DD-r2SCANH with spin-orbit coupling gives IrSeBr (Pnma) an excess of the least direct gap over the band gap by DD-r2SCANH of 0.05 eV.
DD-r2SCANH with spin-orbit coupling predicts that Pb2SnF6 (Imm2) has an excess of the least direct gap over the band gap by DD-r2SCANH of 0.09 eV.